| compound | space group | case | functional | mean atomic volume [Å³/atom] |
|---|---|---|---|---|
| ZrNiSi3 | Cmmm | at 3 GPa | HSE06 | 14.5 |
| Ge2Si5C | No. 156 | at 3 GPa | r2SCAN | 17.6 |
| C2Cl4N3P | No. 63 | - | r2SCAN+rVV10 | 19.0 |
| LaCu6As2 | P4/mmm | - | r2SCAN | 15.5 |
| wurtz-stannite CdAg2SiS4 | - | - | r2SCAN | 22.2 |
| RhNi3Cu3Al intermetallic | No. 160 | - | MACE-MPA-0 (machine-learned potential) | 12.1 |
| Be3HgS3Te | No. 160 | - | SOGGA | 18.1 |
| hafnium zirconium nitride Hf4ZrN4 | No. 87 | -1% biaxial strain in the (001) plane | HSE06 | 12.8 |
| Cr3Fe | Pm-3n | - | MEAM (force field) | 12.5 |
| tin germanide SnGe | No. 12 | - | r2SCAN | 23.2 |
| hafnium zirconium carbide HfZrC2 | No. 156 | - | r2SCAN | 12.8 |
| W2IrRh3Al2 intermetallic | No. 63 | - | PBEsol | 13.8 |